Calculated properties

bare Mo(110) versus methylated amorphous SiO$_2$ (SiOCH model) with 2.8 Si-CH$_3$ per nm² and 1.4 OH per nm², initial uptake of MoCl5 after the inhibitor pyridine (100 Pa; a full layer wherever it stays), p$_{precursor}$ = 10 Pa by transition-state theory on optB88-vdW//r²SCAN+rVV10 (no better than guessing on published processes) (remark: r2SCAN+rVV10 missed its lab check on sticking probabilities; first steps on ideal surfaces, not a film's selectivity; one patch of a glass that a learned potential made; the slab may have a lower form; this approach missed its lab check on selectivity; uptake on Mo(110) may be too high) -> log10 of the uptake rate on Mo(110) over that on SiOCH (250 °C) 2.3